- interstitial vanadium inside the layer in free-standing monolayer 2H-WSe2: dielectric-dependent range-separated hybrid r2SCAN (remark: the same atoms are lower as another defect; such values missed their lab check) transition level above valence band (+1/0) 1.33 eV, transition level below conduction band (+1/0) 1.25 eV, transition level relative to the vacuum level (+1/0) -4.44 eV, transition level above valence band (0/-1) 2.32 eV, transition level below conduction band (0/-1) 0.26 eV, transition level relative to the vacuum level (0/-1) -3.45 eV
- P adatom defect in free-standing monolayer MoTe2 (2H phase): rev-vdW-DF2 (remark: such values missed their lab check) transition level above valence band (+2/+1) -0.35 eV, transition level below conduction band (+2/+1) 1.46 eV, transition level relative to the vacuum level (+2/+1) -5.43 eV, transition level above valence band (+1/0) -0.03 eV, transition level below conduction band (+1/0) 1.14 eV, transition level relative to the vacuum level (+1/0) -5.11 eV
- AlN, vacancy–B complex (Va_N–B_Al), lowest-energy structure taken separately for each charge: DD-r2SCAN (remark: not checked against measurements) transition level above valence band (0/-1) 5.40 eV, pressure coefficient of the transition level's height above the valence band (0/-1) 35 meV/GPa, pressure coefficient of the transition level's depth below the conduction band (0/-1) 9 meV/GPa
- monoclinic ZrO2 in P21/c, In incorporated on the Zr sublattice (In_Zr), total magnetic moment 1 μB for q = 0 and 0 μB for q = -1: r2SCAN meta-GGA (remark: the same atoms are lower as another defect; depends on the cell's size; the host itself traps this carrier about as well; this method missed its lab check) transition level above valence band (0/-1) 0.08 eV, transition level below conduction band (0/-1) 4.08 eV
- monoclinic HfO2 in P21/c, As on Hf's site, net spin 1 μB at charge 0 and 0 μB at charge -1: HISS (remark: one charge is never the lowest (negative U); this method missed its lab check) transition level above valence band (0/-1) 2.34 eV, transition level below conduction band (0/-1) 4.24 eV
- cubic Y2O3, Au incorporated on the Y sublattice (Au_Y), 24d site, 6-fold O coordination, mean distance 2.28 Å: r2SCAN with HSE06 band edges (remark: spin-orbit coupling matters here, and is left out; less sure for a partly filled d or f shell; may be too deep; the host's gap may be too narrow) transition level above valence band (0/-2) 2.79 eV, transition level below conduction band (0/-2) 2.87 eV
- substitutional defect Y_W in an unsupported 2H-WS2 sheet one monolayer thick: r2SCAN+rVV10 (remark: such values missed their lab check) transition level above valence band (+1/0) -0.13 eV, transition level below conduction band (+1/0) 2.11 eV, transition level relative to the vacuum level (+1/0) -6.08 eV, transition level above valence band (0/-1) 0.78 eV, transition level below conduction band (0/-1) 1.19 eV, transition level relative to the vacuum level (0/-1) -5.17 eV
- ZnInGaO4 in R3m, interstitial Na atom (Na_i): r2SCAN with HSE06 band edges + a hydrogenic model with r2SCAN's band mass (remark: a lower state may be missing; the host's gap may be too narrow) transition level above valence band (+1/0) 3.00 eV, transition level below conduction band (+1/0) 0.03 eV